Calculated properties

We ran DFT-PBEsol on a RbTlCdSe2(010) slab (C2/m, No. 12) (4.4 Å film) and found that its γ_surf is 0.25 J/m^2.
We ran MACE-MPA-0 (machine-learned potential) on the N_i⁰ defect in ZrPtNi4 (F-43m, No. 216) (24-atom cell, from the pure elements) (remark: doubtful) and found that its defect formation energy is 0.99 eV.
When SnGeS2Se2 (Cm, No. 8) is calculated with DFT (LDA) (remark: doubtful: differences from other cells or methods may come from unequal k-meshes, smearings or other settings), the electron effective mass is 0.35 m_0.
When the (010) surface of Ba4GeBr4 (C2/m) (9.5 Å film) is calculated with rev-vdW-DF2 (remark: doubtful: it includes the strain energy of another functional's geometry), the γ_surf is 0.43 J/m^2.
We ran DFT-HSE06 on a LaAg4Al2(100) slab (I4/mmm, No. 139) (10.4 Å film) (remark: doubtful: it includes the strain energy of another functional's geometry) and found that its γ_surf is 1.04 J/m^2.
When V2W2B3C (Cm) is calculated with RPA@r2SCAN, the heat of formation is -0.40 eV atom⁻¹.
When YSn2 (Fddd, No. 70) is calculated with HISS, the theoretical band gap is 0.00 eV.
We ran DFT-HSE06 on an ordered Bi2S1.5Se1.5(110) slab (Pmc2_1, No. 26) (7.8 Å film) and found that its theoretical band gap is 1.76 eV.